Computed values

Compound & Space group & System & Functional & Remark & E$_{vac}$ − E$_{VBM}$ [eV] \\
\hline
Ag2MgSnSe4 & I-4 & (001) surface, ending in half a plane of AgMg over 2 Se, from the bulk band edges & DFT-HSE06 & - & 6.52 \\
MnSiF$_{6}$(01$\bar{1}$2) slab & R$\bar{3}$ & terminated by F over 2 F, from the bulk band edges & DFT-HSE06 & - & 9.24 \\
Cu$_{2}$ZrTe$_{2}$Se(40$\bar{1}$) slab & C2/m & terminated by Te over Cu and Te, from the bulk band edges & DFT-r2SCAN & - & 4.60 \\
Sc2Te5O13 & P-1 & (001) surface, ending in Te (out of TeO) over O (out of TeO) and O, from the bulk band edges & r2SCAN+rVV10 & - & 5.48 \\
Cu2Al2Te3Se & C2 & (001) surface, ending in Te over Al, from the bulk band edges & r2SCAN+rVV10 & - & 5.10 \\
SrMo$_{2}$O$_{2}$(P$_{2}$O$_{7}$)$_{2}$(100) slab & P2$_{1}$/c & terminated by O over half a layer of O, O, Mo and P, from the bulk band edges & r2SCAN+U & - & 8.56 \\
DyCo(CN)6 & P63/mmc & (0001) surface, ending in half a plane of Co over 3 C, from the bulk band edges & DFT-r2SCAN & 4f levels left out & 7.49 \\
Cu$_{4}$TiSe$_{4}$(112) slab & I$\bar{4}$2m & terminated by 4 Cu over 4 Se, from the bulk band edges & DFT-HSE06 & - & 5.82 \\
Fe$_{7}$(PO$_{4}$)$_{6}$(01$\bar{1}$) slab & P$\bar{1}$ & terminated by O (out of FeO) over half a layer of O, Fe (out of FeO) and PO$_{2}$, from the bulk band edges & r2SCAN+U & - & 6.31 \\
Ca$_{2}$ScWO$_{6}$(001) slab & P2$_{1}$/c & terminated by Ca$_{2}$O$_{2}$ over 2 O, from the bulk band edges & r2SCAN+U & - & 2.49 \\
orthorhombic La$_{2}$CuO$_{4}$(010) slab & - & terminated by O over La, from the bulk band edges & DFT-r2SCAN & - & 4.01 \\
Mg$_{2}$HgTe$_{3}$(010) slab & Cc & terminated by MgHgTe$_{2}$ over Mg$_{2}$Te$_{2}$, from the bulk band edges & DFT-HSE06 & - & 6.09 \\
CaMgGe(100) slab & Pnma & terminated by Ca over Mg, from the bulk band edges & DFT-HSE06 & - & 2.11 \\
C$_{16}$H$_{26}$Cu$_{2}$N$_{4}$O$_{12}$(010) slab & P$\bar{1}$ & terminated by H (out of H$_{2}$O) over 2 H (out of 6 H), C, H (out of H$_{2}$O), H, C, H (out of HO), C and CO$_{2}$, from the bulk band edges & r2SCAN+rVV10 & - & 4.79 \\
KSmF$_{4}$(001) slab & Pnma & terminated by K over F, from the bulk band edges & DFT-r2SCAN & 4f levels left out & 7.00 \\
CaMg$_{5}$Se$_{6}$(11$\bar{1}$) slab & C2/m & terminated by Se over 2 Mg, from the bulk band edges & DFT-r2SCAN & - & 6.05 \\
Na2Mg2FeH8 & Pbam & (110) surface, ending in H over 2 Na, from the bulk band edges & DFT-r2SCAN & - & 3.38 \\
CaCuF$_{4}$(101) slab & I4/mcm & terminated by F over Cu, from the bulk band edges & DFT-HSE06 & - & 9.28 \\
wurtzite-stannite Cu$_{2}$HgGeS$_{4}$(120) slab & Pmn2$_{1}$ & terminated by Ge over CuS, from the bulk band edges & DFT-r2SCAN & - & 5.24 \\
MgAgAs-type ErPtSb(110) slab & - & terminated by ErPtSb over ErPtSb, from the bulk band edges & DFT-r2SCAN & 4f levels left out & 3.79 \\
orthorhombic LaFeO$_{3}$(001) slab & Pnma & terminated by 2 O over O, from the bulk band edges & DFT-HSE06 & - & 6.29 \\
Sr2GaAsSe5 & Cmc21 & (010) surface, ending in AsSe over Se, from the bulk band edges & r2SCAN+rVV10 & - & 5.80 \\
YWN$_{3}$(001) slab & P2$_{1}$/m & terminated by N over W, from the bulk band edges & DFT-r2SCAN & - & 6.15 \\
BaLa$_{2}$ZnO$_{5}$(112) slab & I4/mcm & terminated by half a layer of Zn$_{2}$O$_{2}$ over O, from the bulk band edges & DFT-HSE06 & - & 5.50 \\